Calculated properties

low-density non-crystalline InGaZnO4 (mass density 5.24 g/cm³), O atom (neighbours Ga at 1.87 Å (which has 4 O), Zn at 2.04 Å (4 O), In at 2.25 Å (6 O), In at 2.25 Å (5 O); 3.89 Å from the defect) at an O vacancy holding one H (charge -1; as H on metal; the missing O was bonded to 2 In and 2 Zn; nearest metals Zn at 2.1 Å, In at 2.2 Å, In at 2.3 Å, Zn at 2.3 Å and Ga at 3.4 Å)
functional: r²SCAN ΔSCF
remark: not checked against measurements; a learned potential made the glass; it may ionize in a larger cell; metals trap two of the electrons, and in HSE06 such forms are almost never as stable as charge +1; without the cell's charged background, about 0.2 eV higher per unit of positive charge
O 1s XPS binding energy shift vs. the mean over O atoms in the defect-free film: -0.11 eV